First-principles data

Compound	Space group	Case	Theory	Result
Y2Cu2O5	Pna21	(100) surface plane, a half-occupied layer of O termination above Cu, Y, a half-occupied layer of O and O	r²SCAN	outer atoms move out from slab middle (O) -0.14 Å
MnP-type WP	Pnma	(100) surface plane, P termination above W	r²SCAN	outer atoms move out from slab middle (P) -0.21 Å
MoSi2-type Au2Al	-	(110) surface plane, Au2Al termination above Au2Al	r²SCAN	outer atoms move out from slab middle (Au) 0.08 Å; outer atoms move out from slab middle (Al) 0.00 Å
Bi6Cr2O15	Ccc2	(010) surface plane, O termination above Bi	r²SCAN	outer atoms move out from slab middle (O) 0.06 Å
BaRuGe	P4/nmm	(001) surface plane, Ba termination above Ge	r²SCAN+rVV10	outer atoms move out from slab middle (Ba) 0.07 Å
Ba6Ge5N2	Pmmn	(010) surface plane, Ge termination above Ba	r²SCAN	outer atoms move out from slab middle (Ge) -0.34 Å
Mg3TeSe2	Cc	(010) surface plane, MgTeSe termination above Mg	r²SCAN+rVV10	outer atoms move out from slab middle (Te) 0.26 Å; outer atoms move out from slab middle (Se) 0.09 Å; outer atoms move out from slab middle (Mg) -0.48 Å
Pd6Te	R-3m	(10-11) surface plane, a half-occupied layer of Te termination above Pd	r²SCAN	outer atoms move out from slab middle (Te) -0.28 Å
ZrCr5P3	P21/m	(10-1) surface plane, Zr termination above 2 Cr	r²SCAN	outer atoms move out from slab middle (Zr) -0.40 Å
K3BS3	P21/c	(100) surface plane, K termination above S	r²SCAN+rVV10	outer atoms move out from slab middle (K) 0.13 Å
BaAlF5	P212121	(001) surface plane, 2 F termination above Ba	r²SCAN	outer atoms move out from slab middle (F) 0.00 Å
NdFeSi	P4/nmm	(001) surface plane, Nd termination above Si	r²SCAN	outer atoms move out from slab middle (Nd) -0.08 Å
Pb6CdTeO10	C2221	(011) surface plane, O (out of CdO) termination above 2 Pb (out of Pb2O2), 2 O (out of Pb2O2), PbO, Cd (out of CdO) and O	r²SCAN	outer atoms move out from slab middle (O) -0.08 Å
Tm2Pt	Pnma	(010) surface plane, Tm2Pt termination above Tm2Pt	r²SCAN	outer atoms move out from slab middle (Pt) -0.45 Å
olivine-type MgAl2S4	-	(110) surface plane, AlS4 termination above Mg	r²SCAN	outer atoms move out from slab middle (Al) -1.00 Å
Cr2TiS4	C2/m	(100) surface plane, Cr termination above 2 S	r²SCAN	outer atoms move out from slab middle (Cr) -2.52 Å
C16H12MnN2O4	P-1	(010) surface plane, a half-occupied layer of H termination above a half-occupied layer of H and C	r²SCAN+rVV10	outer atoms move out from slab middle (H) 0.02 Å
inverse spinel NiIn2S4	Imma	(110) surface plane, a half-occupied layer of In termination above S	r²SCAN	outer atoms move out from slab middle (In) 0.26 Å
La2O(CN2)2	C2/c	(100) surface plane, N termination above C	r²SCAN	outer atoms move out from slab middle (N) -0.11 Å
Nb2Al	P42/mnm	(001) surface plane, a half-occupied layer of Nb termination above Nb6Al5	r²SCAN	outer atoms move out from slab middle (Nb) -0.16 Å
Ba4O3	R-3m	(01-12) surface plane, Ba termination above a half-occupied layer of O, Ba and O	r²SCAN+rVV10	outer atoms move out from slab middle (Ba) 0.31 Å
CsSnSe3	P-1	(11-1) surface plane, Se termination above Se and SnSe	r²SCAN+rVV10	outer atoms move out from slab middle (Se) -0.10 Å
LuCo2Ge2	I4/mmm	(101) surface, ending in half a plane of Lu over Co	r²SCAN	outer atoms move out from slab middle (Lu) -0.31 Å
LaMoO4F	C2/m	(110) surface, ending in F over O	r²SCAN	outer atoms move out from slab middle (F) 0.32 Å
BaRuZn2Ga	P4/mmm	(100) surface plane, a half-occupied layer of BaZn termination above RuZnGa	r²SCAN	outer atoms move out from slab middle (Ba) -0.47 Å; outer atoms move out from slab middle (Zn) -0.01 Å
La3AlCrS7	P21	(10-1) surface plane, 0.5 S (out of LaS) termination above a half-occupied layer of Cr, S, S, LaS0.5 (out of LaS) and LaS	r²SCAN	outer atoms move out from slab middle (S) -0.28 Å
K2NiF4-type Ba2RuO4	-	(110) surface plane, a half-occupied layer of O termination above Ba2RuO2	r²SCAN	outer atoms move out from slab middle (O) -0.18 Å
BaIrIn4	Pmma	(101) surface plane, a half-occupied layer of In termination above Ba	r²SCAN	outer atoms move out from slab middle (In) -0.02 Å
Li2Ta4O11	R-3c	(10-14) surface plane, O (out of TaO2) termination above Li, TaO (out of TaO2) and O	r²SCAN	outer atoms move out from slab middle (O) 0.37 Å
orthorhombic CaMoO3	-	(100) surface plane, 2 O termination above Ca	r²SCAN	outer atoms move out from slab middle (O) -0.16 Å
VMo2S4	C2/m	(20-1) surface plane, S termination above S and Mo	r²SCAN	outer atoms move out from slab middle (S) 0.03 Å
Cs3Sb2(NO3)3F6	C2/c	(100) surface plane, O termination above O and CsNF	r²SCAN	outer atoms move out from slab middle (O) -0.14 Å